Compound, System, Method, Remark, Momentum-transfer cross section (at 100 eV) [Å²], Momentum-transfer cross section (at 300 eV) [Å²], Momentum-transfer cross section (at 1000 eV) [Å²], Momentum-transfer cross section (at 3000 eV) [Å²]
isolated neutral Cu–Pb atom pair, "lowest-energy state found, classical scattering from the repulsive branch, as a function of c.m. collision energy", scalar-relativistic LDA, not checked against measurements, 4.68, 3.06, 1.72, 0.957
isolated neutral He–O atom pair, "lowest-energy state found, classical scattering from the repulsive branch, as a function of c.m. collision energy", scalar-relativistic ωB97M-V, not checked against measurements, 0.545, 0.258, 0.0832, 0.0214
isolated neutral La–Os atom pair, "lowest-energy state found, classical scattering from the repulsive branch, as a function of c.m. collision energy", scalar-relativistic LDA, not checked against measurements, 5.25, 3.66, 2.20, 1.25
an isolated pair of neutral Ca and Xe atoms, "lowest electronic state found, classical scattering by the repulsive part of the potential, by centre-of-mass energy", scalar-relativistic LDA, not checked against measurements, 5.20, 3.01, 1.47, 0.731